{"compound": "V_O with 2 added H near the a-La2O3/a-SiO2 interface", "system": "z = 1.8 Å into amorphous La2O3, with z = 0 at interface 1", "method": "DFT-r2SCAN", "remark": "one site in one model; a metastable level in HSE06; includes a wider rearrangement of the stack; the same calculation in HSE06 missed its lab check", "transition level above valence band of amorphous La2O3 (+2/+1) [eV]": 3.25, "transition level above valence band of amorphous La2O3 (+1/0) [eV]": 1.96}